Calculations on the reaction Al(NH2)* + F* + NH3(g) → Al(NH2)2* + HF(g) at a top Al atom (originally bonded to 3 O and 3 F) on fluorinated α-Al2O3(0001), with 15.3 F per nm² (1.37 nm² cell) with rev-vdW-DF2//r2SCAN+rVV10 (remark: not checked against measurements; a state may be metastable) yield a reaction energy of the ligand's uptake of 0.88 eV. Calculations on the reaction Al* + F* + Hdmae(g) → Al(dmae)* + HF(g) (dmae = 2-dimethylaminoethoxide) at the added Al atom (originally bonded to 5 F) on α-AlF3(01-12) with one added AlF3 unit (1.92 nm² cell) with rev-vdW-DF2//r2SCAN+rVV10 (remark: not checked against measurements) yield a reaction energy of the ligand's uptake of -0.95 eV.